{"compound": "ZrNbV4", "space_group": "F-43m", "system": "+0.5% uniaxial strain along [111]", "method": "HSE06", "DOS within ~0.2 eV of E_F [states/eV per atom]": 1.434, "E_strain [meV/atom]": -0.168, "axial stress under uniaxial loading (tensile positive) [GPa]": -0.579}
{"compound": "Ir2CuPtAl4", "space_group": "C222", "method": "r²SCAN-L", "DOS within ~0.2 eV of E_F [states/eV per atom]": 0.311}
{"compound": "RuIrAu2", "space_group": "I-4m2", "method": "OFR2", "DOS within ~0.2 eV of E_F [states/eV per atom]": 1.210, "mean magnitude of the group velocity on the Fermi surface [10⁵ m/s]": 2.676}
{"compound": "Cu3ZnGa2", "space_group": "P4/mmm", "method": "SCAN", "DOS within ~0.2 eV of E_F [states/eV per atom]": 0.223}
{"compound": "SrZnGa4", "space_group": "P6/mmm", "method": "PBEsol", "DOS within ~0.2 eV of E_F [states/eV per atom]": 0.419, "direction-averaged Drude plasma frequency [eV]": 6.665, "unscreened plasma energy in the basal plane [eV]": 7.532, "unscreened plasma frequency along c [eV]": 4.451, "directionally averaged resistivity–mean free path product [10⁻¹⁶ Ω m²]": 10.92, "basal-plane resistivity scaling figure of merit (ρ_0λ) [10⁻¹⁶ Ω m²]": 9.070}
{"compound": "Pd2Au2Sn", "space_group": "I4/mmm", "system": "same cell size and shape as Pd2Au2Al", "method": "optB88-vdW", "DOS within ~0.2 eV of E_F [states/eV per atom]": 0.370}
{"compound": "SrPdAg", "space_group": "P-6m2", "method": "rSCAN", "DOS within ~0.2 eV of E_F [states/eV per atom]": 0.305, "mean magnitude of the group velocity on the Fermi surface [10⁵ m/s]": 8.737}
{"compound": "Zr5W", "space_group": "C2/m", "method": "PBEsol", "DOS within ~0.2 eV of E_F [states/eV per atom]": 1.317, "Hill shear modulus [GPa]": 40.98, "Hill-averaged Young's modulus [GPa]": 108.8, "ν (Hill average)": 0.327, "polycrystalline longitudinal sound velocity [km s⁻¹]": 4.336, "speed of sound (shear waves, polycrystal) [km s⁻¹]": 2.199}
{"compound": "ScRhZn2", "space_group": "I4/mmm", "method": "MS2", "DOS within ~0.2 eV of E_F [states/eV per atom]": 0.317, "mean magnitude of the group velocity on the Fermi surface [10⁵ m/s]": 7.023}
{"compound": "L12 TiRh3", "method": "rSCAN", "DOS within ~0.2 eV of E_F [states/eV per atom]": 0.865, "mean magnitude of the group velocity on the Fermi surface [10⁵ m/s]": 4.283}
{"compound": "RhPd3Zn4", "space_group": "P4/mmm", "method": "PBEsol+SOC", "DOS within ~0.2 eV of E_F [states/eV per atom]": 0.234}
{"compound": "Nb2MoAu", "space_group": "Fm-3m", "method": "r²SCAN+SOC", "DOS within ~0.2 eV of E_F [states/eV per atom]": 0.892, "mean magnitude of the group velocity on the Fermi surface [10⁵ m/s]": 3.494}